Simulation summary

lead sesquioxide (Pb2O3) (R-3) was studied in r²SCAN+rVV10, where its phonon free energy Fph(50 K) equals 47 meV per atom, its phonon free energy Fph(100 K) equals 43 meV per atom, its phonon free energy Fph(200 K) equals 26 meV per atom, its phonon free energy Fph(298 K) equals 1 meV per atom, its phonon free energy Fph(600 K) equals -117 meV per atom and its phonon free energy Fph(1000 K) equals -331 meV per atom. SrSc2Te4 (Pnma) was studied in r²SCAN+rVV10 (remark: without LO-TO splitting), where its maximum zone-center phonon frequency (no LO-TO splitting) equals 252 1/cm. cobalt metastannate (CoSnO3) (R3c) (at 300 K) was studied in r²SCAN+U, where its lattice thermal conductivity κL equals 14 W m⁻¹ K⁻¹, its lattice thermal conductivity without isotope scattering equals 14 W m⁻¹ K⁻¹, its lattice thermal conductivity at a crystallite size of 100 nm equals 7.4 W m⁻¹ K⁻¹, its lattice thermal diffusivity equals 4.9 mm²/s, its isochoric volumetric heat capacity equals 2.85 MJ/(m³ K) and its anharmonic phonon line width in % of frequency (heat-capacity-weighted average) equals 1.6. Within r2SCAN meta-GGA, BaMgB2O5 (P21/c) is found to have a barium phonon band centre of 105 1/cm, a magnesium phonon band centre of 332 1/cm, a boron phonon band centre of 904 1/cm and an oxygen phonon band centre of 496 1/cm. In2Se2S (C2/m) was studied in r²SCAN+rVV10, where its ω_max equals 332 1/cm, its highest LO phonon frequency at Γ equals 331 1/cm, its mean phonon frequency equals 147 1/cm, its Debye temperature from the first moment of the phonon density of states equals 281 K, its largest gap in the phonon spectrum equals 20 1/cm and its ZPE equals 27.3 meV per atom. Within r²SCAN+U, PbMn2SnO8 (Cmmm) (at 300 K) is found to have a frequency below which phonons contribute 50% of κL in 100 nm grains of 129 1/cm and a frequency below which phonons contribute 90% of κL in 100 nm grains of 333 1/cm. Na2AgF4 (P21/c) was studied in r2SCAN meta-GGA, where its ω_max equals 485 1/cm, its highest LO phonon frequency at Γ equals 485 1/cm, its mean phonon frequency equals 224 1/cm, its Debye temperature from the first moment of the phonon density of states equals 431 K, its largest gap in the phonon spectrum equals 42 1/cm and its ZPE equals 41.7 meV per atom. CuMnInTe3 (Cm) was studied in r²SCAN+rVV10 (remark: without LO-TO splitting), where its maximum zone-center phonon frequency (no LO-TO splitting) equals 202 1/cm.